Computed values

Task: estimate the r²SCAN result for V15Mn (Cmmm).
Answer: mean Bader charge (V) 0.07 e and mean Bader charge (Mn) -1.01 e

Task: estimate the r²SCAN+rVV10 result for OsO3F2 (P21/c).
Answer: bulk modulus 24 GPa